crystal; system; method; remark; shortest adsorbate-to-substrate C–Mo bond distance [Å]; longest C-C bond length in the adsorbate [Å]
tmm adsorbed on Mo/N-terminated β-Mo2N(001); tmm: trimethylenemethane; rev-vdW-DF2; the program warned about an electronic state; 2.24; 1.47
PhEt adsorbed on Mo(110) precovered with 8.0 O per nm²; 1.12 nm² cell, PhEt: ethylbenzene; rev-vdW-DF2; the layer rearranges into a higher form than its reference, and a lower one may exist; 2.21; 1.54